A neutral Zn-on-Sc antisite defect (Zn_{Sc}) (next to 4 Al, 1 Pd and 3 Zn) in Sc4PdZnAl2 in R-3m (32 atoms per supercell, pure elements as reference) was studied in PBEsol, where its formation energy E_f equals 0.82 eV. Within r2SCAN, a neutral vacancy on the Ag sublattice (V_{Ag}) in LiAgGa2S4 in I-4 (32 atoms per supercell, pure elements as reference) is found to have a formation energy E_f of 1.62 eV.